Within r2SCAN+D3(BJ), Sc2AsPS8 (P1) is found to have a mass per unit volume of 2.811 g/cm^3, a mean nearest-neighbor separation of 2.174 Å, a unit-cell parameter a of 6.290 Å, a length of lattice vector b of 6.508 Å, a lattice parameter c of 6.649 Å and an average nearest-neighbor distance around P (CN = 4) of 2.046 Å. ZrAs2O6F2 (P-3m1) (under 6 GPa) was studied in HSE06+D3, where its mass per unit volume equals 4.589 g/cm^3, its mean nearest-neighbor separation equals 1.693 Å, its smallest first-neighbour distance of fluorine equals 1.709 Å and its maximum distance from F to its first-shell neighbors equals 1.709 Å. Within r²SCAN, Li2SrTiO4 (I-42m) is found to have a mass per unit volume of 3.687 g/cm^3, a mean nearest-neighbor separation of 1.960 Å, a unit-cell parameter a of 5.313 Å, a lattice parameter c of 6.808 Å and a mean Sr-site bond distance (CN = 8) of 2.641 Å. Within r²SCAN, Sr3Ta2O8 (R-3m) is found to have a mass per unit volume of 6.114 g/cm^3, a mean nearest-neighbor separation of 1.987 Å, a unit-cell parameter a of 5.939 Å, a lattice parameter c of 20.08 Å and an average distance from the Sr site to the atoms in its nearest-neighbour shell of 2.544 Å.